DFT results

rev-vdW-DF2 gives benzotriazole adsorbed on bare C54-TiSi2(001) (coverage 0.64 per nm², intact) (remark: the thin slab distorts; the surface is metastable, as it has a lower form) a min. d(N–Ti), adsorbate N to surface Ti of 2.16 Å.
vdW-DF2 gives Mo(NtBu)2(NMe2)2 adsorbed on bare TiN(100) (non-dissociative adsorption, θ = 0.56 nm⁻²) a min. d(N–Ti), adsorbate N to surface Ti of 1.96 Å.